{"formula": "Co2In3", "sg": "C2/m, #12", "xc": "DFT (r2SCAN)", "second-order elastic constant C44 [GPa]": 39.5, "second-order elastic constant C55 [GPa]": 60.4, "second-order elastic constant C66 [GPa]": 21.3, "second-order elastic constant C15 [GPa]": 11.7, "second-order elastic constant C25 [GPa]": -2.3, "second-order elastic constant C35 [GPa]": -4.8}
{"formula": "AgCuTi", "sg": "P4/nmm, #129", "xc": "DFT (r2SCAN)", "second-order elastic constant C11 [GPa]": 183, "second-order elastic constant C12 [GPa]": 78.1, "second-order elastic constant C13 [GPa]": 111, "second-order elastic constant C33 [GPa]": 147, "second-order elastic constant C44 [GPa]": 69.9, "second-order elastic constant C66 [GPa]": 43.4}